Computed values

1. KLaRu2O6 in I-42m, biaxially strained by +1.5% in the (001) plane, cell otherwise fixed: GGA-PBEsol (remark: doubtful) ΔE vs. the undeformed cell 6.259 meV atom⁻¹, average in-plane stress (tensile positive) 5.694 GPa
2. Mg2Pd3O8 in P6_3mc, shear strain of +1.12% between the [1-100] and [0001] directions: PET-OMAD-S (machine-learned potential) ΔE vs. the undeformed cell 0.172 meV atom⁻¹, shearing stress (τ) 0.462 GPa
3. rock-salt germanium selenide, (001) biaxial strain, ε = -1.5%: revPBE ΔE vs. the undeformed cell 5.879 meV atom⁻¹, average in-plane stress (tensile positive) -2.596 GPa
4. NaTiSi2O6 in C2/c, uniaxial strain ε = -0.75% along [100]: MACE-MPA-0 (machine-learned potential) ΔE vs. the undeformed cell 0.313 meV atom⁻¹, σ (uniaxial, tension positive) -1.138 GPa
5. MgSn2O3, sheet, uniaxial strain of +4% parallel to the shortest primitive vector: PET-OMAD-S (machine-learned potential) ΔE vs. the undeformed cell 13.45 meV atom⁻¹, uniaxial stress as force per unit width (positive for tension) 2.854 N/m
6. NiCu2 in I4/mmm, biaxially strained by +1.6% in the (001) plane, cell otherwise fixed: MEAM (force field) ΔE vs. the undeformed cell 5.845 meV atom⁻¹, average in-plane stress (tensile positive) 4.892 GPa
7. Ni3Cu5 in P2/m, (010) biaxial strain, ε = -1.5%: EAM (force field) ΔE vs. the undeformed cell 4.796 meV atom⁻¹, average in-plane stress (tensile positive) -4.484 GPa
8. lanthanum silver oxysulfide in P3m1, +3.6% [1-100] uniaxial strain, lateral dimensions fixed: GGA-PBE ΔE vs. the undeformed cell 10.02 meV atom⁻¹, σ (uniaxial, tension positive) 3.741 GPa